Crystal & Case & Functional & Remark & Stable charge across the gap of amorphous In3GaZn2O8 [e] \\
\hline
regular Hf atom (as a self-trapping site) near the interface of amorphous HfO2 on amorphous In3GaZn2O8 & 4.0 Å from interface 2 in a-HfO$_{2}$, coordinated by 5 O & TASK & one site in one model; shallow levels aren't counted & 0.00 \\